Within CCSD(T)//ωB97X-D3(BJ), gaseous Ni(PF3) (name: (trifluorophosphine)nickel) (remark: not checked against measurements; spin-contaminated; this method's vertical and adiabatic electronic energies are in an impossible order, so at least one is poor) is found to have an electron affinity E(optimized neutral) − E(optimized anion) of 0.67 eV.

Within HSE06 hybrid DFT, an O vacancy near the interface of orthorhombic HfO2(100) on amorphous SiO2 (0.7 Å into the orthorhombic HfO2 from interface 1, at a site bonded to 2 Hf) (remark: one site in one model; this method missed its lab check) is found to have an E_t − E_V (+1/0, o-HfO₂) of 4.89 eV, an adiabatic (+1/0) trap level below the orthorhombic HfO₂ conduction band of 1.14 eV, a (+1/0) charge transition level above the a-SiO₂ VBM of 5.46 eV and a separation between the amorphous SiO₂ conduction-band edge and the +1/0 trap level, E_C − E_t of 2.02 eV.

Substitutional Au on the Ga site in monoclinic Ga₂O₃ (octahedrally coordinated Ga site, q = +2) was studied in PBEsol (partly with r2SCAN force constants) + T-matrix (remark: not checked against measurements; the defect's scattering is probably a little low; a charged defect's resonance can depend on the cell's size), where its frequency of the lowest phonon-scattering resonance, sharp or broad, determined from scattering phase shifts equals 5.2 THz.

Within PBEsol ΔSCF on r2SCAN+rVV10 geometries, an O atom (in CHNiO2; bonded to C and Ni; one of 2 alike) of the adsorbed product of the step O-Ni(C5H5)* + HCOOH → O-Ni(O2CH)* + CpH (earlier: NiCp2 binds at O-H and loses Cp as CpH) on α-cristobalite SiO₂(101) with 4.9 Q³ silanols/nm² (surface coverage 0.61 nm⁻²) (remark: its lab check passed, but had no case like this; the product may have lower forms) is found to have an O 1s core ionization energy (relative to the vacuum level of the surface with no adsorbate, calibrated using one experimental peak) of 538.04 eV and an O 1s CLS relative to the substrate component of 0.10 eV.